Computed values

crystal & symmetry & case & theory & remark & result \\
\hline
amorphous In-Ga-Zn oxide (In:Ga:Zn = 2:1:2) & - & O atom (bonded to 2 Ga and 1 Zn; 2.90 Å from the defect) at interstitial H (charge -1; as H on metal; nearest metals Zn at 1.5 Å, Zn at 1.9 Å, Zn at 2.3 Å, In at 2.7 Å and Zn at 3.3 Å) & HSE06 on r2SCAN geometries & such values missed their lab check; a learned potential made the glass; usually not the lowest form at this charge; includes a lasting rearrangement of the glass & quadrupole coupling C_Q of ¹⁷O 4.06 MHz \\
Co & P63/mmc & cleavage through a sheet of Cu on Co sites in the (0001) plane, 4.78 Cu per nm² or 1 per 4 primitive cells of the plane, neutral cell, cut between atomic planes 1.98 Å apart & RPBE on rescaled PBEsol geometries & not checked against measurements & relaxed work of separation (both faces together) 3.51 J/m² \\
gas-phase dissociative electron attachment e⁻ + W(iPr)F5 → W(iPr)F4 + F⁻ & - & - & PBE0-D3(BJ)//ωB97X-D3(BJ) & not checked against measurements & thermochemical threshold energy at 0 K 1.01 eV \\
hydrogenated amorphous silicon carbonitride (SiCN:H) with 21% H (modelled as Si46N32C26H28) & - & one He atom, at one cell's bottleneck, in a ring of 9 Si, 4 C and 5 N atoms, centred 1.49 Å from the nearest atom of the undisturbed glass, closest contact He to H 1.72 Å & transition-state theory on r2SCAN+rVV10 & not checked against measurements; the glass is a bond-switching model; uncertain by an order of magnitude or more; a real film may be far more permeable & log10 of the permeability in mol/(m s Pa) (that cell's, dilute gas, 25 °C) -24.6; log10 of the permeability in mol/(m s Pa) (that cell's, dilute gas, 200 °C) -20.4; log10 of the permeability in mol/(m s Pa) (that cell's, dilute gas, 400 °C) -18.3 \\
amorphous In-Ga-Zn oxide (In:Ga:Zn = 1:3:6) & - & O vacancy (charge +1; the missing O was bonded to 2 Ga and 1 Zn; nearest metals Ga at 1.7 Å, Ga at 1.7 Å, Zn at 2.0 Å, Zn at 3.1 Å and Zn at 3.5 Å) & hybrid DFT (HSE06) & not checked against measurements; a learned potential made the glass & energy relative to the mean of the two neighbouring charge states (positive if this form is never stable) 0.77 eV \\
interstitial O near the interface of SiO2 on Si(001) under 1.5% biaxial compression & - & 8.1 Å into the Si from interface 1, bonded to 2 Si at charge 0 & hybrid DFT (HSE06) & one site in one model; shallow levels aren't counted & stable charge across the gap of Si 0.00 e \\
reaction Ir(EtCp)* + O* → Ir(cyclo[C(CHCH3)CHCHCHCH])* + OH* on Ir(211) & - & - & rev-vdW-DF2 & this method missed its lab check & activation barrier from the separately adsorbed reactants 1.23 eV \\
adsorbed platinum cluster of 6 atoms on single-layer WS$_{2}$ & - & not reacted with the substrate & DFT (PBEsol) & the same calculation in r2SCAN+rVV10 missed its lab check; the program warned about an electronic state & energy of the heaped or upright form less the flat-lying form -1.28 eV \\
gas-phase reaction AlH3(N(CH3)3) → AlH2(N(CH3)3) + H & - & - & ωB97M(2)//PBE0-D3(BJ) & not checked against measurements & reaction enthalpy at 298 K 373.2 kJ/mol \\
CO on the (110) surface of molybdenum precovered with 8.0 oxygen atoms per nm² & - & 1.12 nm² of surface per periodic cell & rev-vdW-DF2 & - & shortest bond from adsorbate C to surface Mo 2.03 Å; C-O bond length within the adsorbate 1.17 Å \\
4H-SiC(0001) slab with every top-layer silicon atom terminated by one hydrogen atom & - & reaction Si-H* + HfCl4 → Si-Cl* + HfHCl3, A = 0.98 nm², P = 10 Pa & transition-state theory on rev-vdW-DF2//r2SCAN+rVV10 & this method missed its lab check on sticking probabilities; on the hexagonally stacked one of this polytype's two terraces & Arrhenius activation energy of the reaction from the adsorbed state (250 °C) 1.56 eV; log10 of the rate constant of the reaction from the adsorbed state in s⁻¹ (250 °C) -3.3; log10 of the reaction probability per collision (250 °C) -17.5 \\
amorphous Al2O3 with 7.2 OH per nm² & - & bis(tert-butylimido)bis(dimethylamido)molybdenum adsorbed on a full inhibitor layer of (dimethylamino)trimethylsilane (bound by SiMe3(NMe2) + H* → SiC3H9* + C2H7N; 2.7 per nm²), 1.11 nm² cell, gas at 10 Pa & transition-state theory on optB88-vdW//r2SCAN+rVV10 & not checked against measurements; crowded by its periodic images; one patch of a glass that a learned potential made; the slab has a lower form; with estimated vibrations & log10 of the equilibrium fractional coverage by the intact molecule, ignoring reactions (250 °C) -4.3 \\